DFT results

isolated Mn adatom on Ru(0001) under 1.5% biaxial compressive strain; r²SCAN+rVV10 (remark: this method missed its lab check on metal adatoms); adatom adsorption energy, E_ads = E(slab+atom) − E(slab) − E(atom): -3.597 eV
one Cr atom adsorbed on Si(111) with each topmost Si atom capped by a single Cl; PBEsol (remark: the same calculation in r2SCAN+rVV10 missed its lab check on metal adatoms; the adatom is metastable, as it's lower once it enters or rearranges the surface); adatom adsorption energy, E_ads = E(slab+atom) − E(slab) − E(atom): -2.332 eV
a single Sn adatom on bare CoSi2(111), ending in a Si-Co-Si trilayer; rev-vdW-DF2 (remark: the same calculation in r2SCAN+rVV10 missed its lab check on metal adatoms); adatom adsorption energy, E_ads = E(slab+atom) − E(slab) − E(atom): -4.367 eV
single molybdenum adatom on Cu(111) whose surface layer is a quarter Co; PBEsol (remark: the same calculation in r2SCAN+rVV10 missed its lab check on metal adatoms; functionals disagree on its spin; the added element's arrangement is assumed); adatom adsorption energy, E_ads = E(slab+atom) − E(slab) − E(atom): -4.219 eV